DFT-r2SCAN gives a NiAs/AlGaN2 (000-1) stack an interface energy of 1.94 J/m².
DFT-r2SCAN gives Ni on InGaAs2(001) an interface energy of 0.67 J/m².
DFT-r2SCAN gives Tl on Ge(001) an interface energy of 0.68 J/m².
DFT-r2SCAN predicts that a RuB2/AlGaAs2 (110) stack has an interface energy of 1.10 J/m².
DFT-r2SCAN predicts that a MgB2/ZnO (10-10) stack has an interface energy of -2.99 J/m².
DFT-r2SCAN predicts that a Hf5Si3/Si (111) stack, with segregated In has an interface energy of 1.07 J/m².
DFT-r2SCAN predicts that a RhGa/6H-SiC (000-1) stack has an interface energy of 1.50 J/m².
DFT-r2SCAN predicts that Nb4N5 on Si(111) has an interface energy of 1.41 J/m².
DFT-r2SCAN gives HfRu on AlGaN2(000-1) an interface energy of -0.12 J/m².
DFT-r2SCAN predicts that an Y2In/6H-SiC (000-1) stack has an interface energy of 1.17 J/m².
DFT-r2SCAN gives an YPt2/AlGaN2 (000-1) stack an interface energy of 1.38 J/m².
DFT-r2SCAN gives C49-TiSi2 on GaN(10-10) an interface energy of 1.42 J/m².
DFT-r2SCAN gives LaC2 on AlGaAs2(110) an interface energy of -0.83 J/m².
DFT-r2SCAN gives an Y2C/ZnTe (110) stack an interface energy of -0.44 J/m².
DFT-r2SCAN predicts that VPt2 on InGaAs2(001) has an interface energy of 0.98 J/m².
DFT-r2SCAN predicts that LaSi on Si(001), with segregated Ge has an interface energy of 0.54 J/m².